compound; space group; system; functional; density of states within about 0.4 eV of the Fermi level [states/eV per atom]
YPt3Ga4; P4/mmm; neutral yttrium on the gallium site (Y(Ga)), 32-atom cell; r2SCAN; 0.434